{"compound": "ZnGaInO4", "space_group": "P2/m", "system": "nitrogen dopant on an oxygen site next to a nitrogen dopant on an oxygen site, Ga and Zn ordered in rows, charge +3, spin 1/2, on the O site with 2 Ga and 2 Zn at a mean 1.99 Å and the O site with 1 Ga and 3 In at a mean 2.15 Å, about Cs symmetry, nucleus: O with 1 Zn at 1.94 Å and 3 In at 2.14 to 2.30 Å, 2.76 Å from the atom with the most spin, mean of 2 alike", "method": "r2SCAN on HSE06 geometries", "electric quadrupole interaction constant eQV_zz/h of O-17 [MHz]": 1.57, "∫(ρ↑ − ρ↓) dV over the atom's Voronoi cell [electrons]": 0.020}
{"compound": "bare TiN(100)", "system": "reaction TiCl4 → TiCl3* + Cl*, 1.16 nm² cell, gas at 10 Pa", "method": "transition-state theory on r2SCAN+rVV10", "remark": "this method missed its lab check on sticking probabilities; a structure isn't fully relaxed; the path was followed in a higher electronic state", "Arrhenius activation energy of the surface reaction starting from the adsorbed state at 250 °C [eV]": 1.26, "log10(A / s⁻¹) for the reaction from the adsorbed state at 250 °C": 13.4, "log10 of the surface reaction rate constant relative to the adsorbed state, k in s⁻¹, T = 250 °C": 1.3, "base-10 logarithm of the reverse rate coefficient in s⁻¹ at 250 °C": 9.8, "log10 of the forward rate per site in s⁻¹ at 250 °C, ignoring the reverse reaction": 1.3}
{"compound": "amorphous In-Zn oxide (In:Zn = 2:1)", "system": "In atom (bonded to 6 O; 3.92 Å from the defect) at an O vacancy (charge +2; the missing O was bonded to 3 In; nearest metals In at 2.2 Å, In at 2.2 Å, In at 2.8 Å, In at 3.3 Å and In at 3.6 Å)", "method": "HSE06 on r2SCAN geometries", "remark": "such values missed their lab check, which had only other elements; a learned potential made the glass; includes a lasting rearrangement of the glass", "¹¹⁵In C_Q [MHz]": -275}
{"compound": "a-InGaZnO (In:Ga:Zn = 2:2:1) with one O atom replaced by Cl", "system": "charge -1, as a chloride ion, with two electrons trapped near it, with Cl bonded to In at 2.48 Å, In at 2.49 Å, In at 2.70 Å", "method": "r²SCAN", "remark": "a learned potential made the glass", "highest harmonic wavenumber of the defect with the host atoms frozen [1/cm]": 296, "Bader effective charge of that Cl [e]": -0.65}
{"compound": "the reaction HCl* → Cl* + H* on Cu(111)", "method": "rev-vdW-DF2", "remark": "not checked against measurements", "ΔE_rxn (species adsorbed separately) [eV]": -1.12}
{"compound": "amorphous HfO2 with 6.7×10¹⁴ OH/cm²", "system": "inhibitor layer of methanethiol (bound by MeSH + OH* → CH3S* + H2O), 1.19 nm² periodic slab model", "method": "r2SCAN+rVV10", "remark": "this method missed its lab check on layers' densities and losses; one patch of a glass that a learned potential made", "differential reaction energy per molecule between coverages of 0 and 0.8 nm⁻² [eV]": 0.06, "differential reaction energy per molecule between coverages of 0.8 and 1.7 nm⁻² [eV]": 0.11, "differential reaction energy per molecule between coverages of 1.7 and 2.5 nm⁻² [eV]": -0.07, "differential reaction energy per molecule between coverages of 2.5 and 3.3 nm⁻² [eV]": 0.30, "differential reaction energy per molecule between coverages of 3.3 and 4.2 nm⁻² [eV]": 0.69}
{"compound": "elementary step CH2CH2I* + * → C2H4* + I* on Ni(111)", "method": "optB88-vdW//rev-vdW-DF2", "remark": "the same calculation in rev-vdW-DF2 missed its lab check; the saddle is mainly another motion than the bond's breaking", "Ea from the adsorbed reactant [eV]": 0.10}
{"compound": "In-Ga-Zn oxide (amorphous, 3:1:1 metal atomic ratio)", "system": "In atom (bonded to 7 O; 2.36 Å from the defect) at interstitial H (charge -1; as a hydroxyl; nearest metals In at 2.4 Å, In at 2.5 Å, In at 2.9 Å, Ga at 2.9 Å and Ga at 3.3 Å)", "method": "LAK on r2SCAN geometries", "remark": "such values missed their lab check, which had only other elements; a learned potential made the glass; metals trap two of the electrons, and in HSE06 such forms are almost never as stable as charge +1; the sign means little, as η is near 1", "¹¹⁵In C_Q [MHz]": -263}
{"compound": "the gas-phase dissociative electron attachment e⁻ + GeH3(SMe) → GeH3 + SMe⁻", "method": "B2GP-PLYP-D3(BJ)//ωB97X-D3(BJ)", "remark": "not checked against measurements", "thermochemical onset at 0 K [eV]": 1.42}
{"compound": "the gas-phase dissociative electron attachment e⁻ + MeN=CH2 → H2CN + CH3⁻", "system": "parent molecule: N-methylmethanimine", "method": "PBE0-D3(BJ)//ωB97X-D3(BJ)", "remark": "not checked against measurements", "thermochemical onset at 0 K [eV]": 3.08}
{"compound": "model native oxide of Cu: Cu2O(100), bridging OH coverage 5.6 per nm²", "system": "reaction Ru(cymene)(chd) → C16H21Ru* + H* (by C-H scission; Ru(cymene)(chd) = (1,3-cyclohexadiene)(p-cymene)ruthenium), 1.43 nm² periodic slab model", "method": "rev-vdW-DF2//r2SCAN+rVV10", "remark": "r2SCAN+rVV10 missed its lab check on barriers; a lower path may exist", "transition-state level, with the zero of energy at the separated reactants [eV]": 0.52}
{"compound": "an extra Li atom in amorphous WO3", "system": "Fermi level at mid-gap", "method": "r²SCAN", "remark": "not checked against measurements; a learned potential made the glass", "stable charge state q [e]": 1}